First-principles data

hcp Fe (P6₃/mmc, no. 194), (0001) facet, 7.7 Å film
functional: DFT (PBEsol)
remark: doubtful
surface energy: 3.36 J/m2
measured: Fe (phase not stated): mean surface energy 1.915 J/m² (at high temperature, zero creep)

orthorhombic ordered PbS₀.₆Se₀.₄ (Imm2, no. 44), (100) facet, 6.4 Å film
functional: DFT (PBE)
surface energy: 0.41 J/m2

NiZnSn2 (P-3m1), (10-10) surface, 10.8 Å film
functional: DFT-LDA
remark: doubtful: it includes the strain energy of another functional's geometry
surface energy: 1.01 J/m2

rhombohedral WTeO₆ (R3̄, no. 148), (101̄0) facet, 5.9 Å film
functional: DFT (PBEsol)
surface energy: 0.80 J/m2

hexagonal AgCu₂Sn intermetallic (P6̄m2, no. 187), (112̄0) facet, 6.1 Å film
functional: DFT (PBEsol)
remark: doubtful: the cells may differ in a second way, such as a distortion that only some of them made, so their differences needn't come from the stated change
surface energy: 0.98 J/m2

tetragonal MnNiO₂ (manganese nickel oxide) (P4/mmm, no. 123), (110) facet, 8.7 Å film
functional: DFT-LDA
remark: not the ground state; doubtful: it includes the strain energy of another functional's geometry
surface energy: 1.13 J/m2

Al2Si2O7 (C2/c), (001) surface, 8.8 Å film
functional: rigid-ion Morse (force field)
surface energy: 2.38 J/m2

β-Si₃N₄, (0001) facet, 4.4 Å film
functional: PET-OMat-S (machine-learned potential)
surface energy: 2.82 J/m2
measured: Si3N4 (phase not stated): mean surface energy 1.8 J/m² (powder, clean, not oxidised)

C16 Zr2Ni (I4/mcm), (101) surface, 10.2 Å film
functional: PET-OMAD-S (machine-learned potential)
surface energy: 1.82 J/m2

β-Li₅AlO₄, (010) facet, 6.4 Å film
functional: DFT (PBEsol)
surface energy: 1.03 J/m2

orthorhombic W₂MoGe₂Si₄ (Imm2, no. 44), (010) facet, 9.8 Å film
functional: PET-OMAD-S (machine-learned potential)
surface energy: 2.39 J/m2

orthorhombic RuPtO₄ (ruthenium platinum oxide) (Cmmm, no. 65), (100) facet, 6.4 Å film
functional: DFT (PBE)
surface energy: 1.13 J/m2

trigonal In₃GaN₃As (P3m1, no. 156), (112̄0) facet, 8.9 Å film
functional: DFT (PBEsol)
surface energy: 0.51 J/m2

trigonal PdNiIn₃ intermetallic (P3m1, no. 156), (112̄0) facet, 4.4 Å film
functional: revPBE
remark: doubtful: it includes the strain energy of another functional's geometry
surface energy: 0.77 J/m2

rock-salt KCl, (110) facet, 8.8 Å film
functional: DFT (r2SCAN)
surface energy: 0.30 J/m2
measured: KCl (Fm-3m): surface energy 0.11 J/m² (298 K)

orthorhombic CrGeTe₂ (Pnnm, no. 58), (001) facet, 6.1 Å film
functional: DFT (PBEsol)
surface energy: 0.59 J/m2